Calculated properties

Sc-doped polar orthorhombic ZrO$_{2}$ (Pca2₁) with Sc on 6.25% of cation sites and charge-compensating vacancies on 1.56% of O sites, ε = -3% (biaxial), (111) film, Zr$_{30}$Sc$_{2}$O$_{63}$ SQS supercell, uniform P reversal along the tetragonal-mediated path by r2SCAN+rVV10 (remark: this method missed its lab check; the path passes a structure below both polar states; real films switch at far lower fields) -> forward-switching intrinsic E$_{c}$, from the steepest gradient of the energy–polarization path 7.3 MV/cm, backward intrinsic coercive field (maximum-slope estimate from the switching path) 9.5 MV/cm
Ru(0001) surface alloy with 25 at.% In in the outermost layer by r2SCAN+rVV10 (remark: the slab's magnetism may be an artefact; the added element's arrangement is assumed) -> work function Φ 4.74 eV